DFT results

tetragonal P42/nmc ZrO$_{2}$ with Sc and Mo substituting 6.25% and 3.12% of the cations, respectively (stress-free, one quasi-random Zr29Sc2MoO64 cell) was studied in DFT (LDA) (remark: the same calculation in r2SCAN+rVV10 missed its lab check), where its average clamped static dielectric constant equals 37.7, its lowest principal static dielectric constant at constant strain equals 22.5, its median principal value of the static relative permittivity tensor, constant strain equals 44.6 and its largest eigenvalue of the static dielectric tensor at fixed strain equals 46.0.